Computed values

[r2SCAN+rVV10] Hf2Te3 (R-3), H(i): binding energy for single-H insertion = -0.08 eV, V(host + one H atom) − V(host) = 5.1 Å^3, net cell magnetic moment change ΔM for one added H atom = 0.00 Bohr magnetons
[r²SCAN] Zr2BN (Cmcm), H(i): binding energy for single-H insertion = -0.19 eV, V(host + one H atom) − V(host) = 1.9 Å^3, net cell magnetic moment change ΔM for one added H atom = 0.00 Bohr magnetons